{"compound": "reaction Ru(PhEt)(chd)* → Ru(PhEt)* + chd* on Ru(0001) precovered with 0.6 PhEt per nm²", "system": "1.59 nm² cell, PhEt: ethylbenzene, chd: 1,3-cyclohexadiene", "method": "harmonic transition-state theory on RPBE//rev-vdW-DF2", "remark": "the barrier may be too high, as the path starts above the reactants' lowest state; may be too fast, as any rise to the separated fragments isn't counted; further bonds break past the saddle", "log10 of the reaction probability per collision from the gas (300 °C, if the layer doesn't block it)": -45.3}